[optB86b-vdW on r2SCAN geometries] NbSi2 [P6222], dissolved In, rich limits set by the pure elements or spontaneous vacancies, ignoring other compounds (remark: not checked against measurements): equilibrium interstitial diffusion activation energy Q in the Nb-rich limit, measured from its lowest-energy site = 5.59 eV, equilibrium interstitial diffusion activation energy Q in the Si-rich limit, measured from its lowest-energy site = 4.79 eV
[PBEsol on r2SCAN geometries] CTi [Fm-3m, #225], Sn in solid solution, rich limits set by the pure elements or spontaneous vacancies, ignoring other compounds (remark: not checked against measurements): equilibrium interstitial diffusion activation energy Q in the Ti-rich limit, measured from its lowest-energy site = 8.79 eV, equilibrium interstitial diffusion activation energy Q in the C-rich limit, measured from its lowest-energy site = 9.46 eV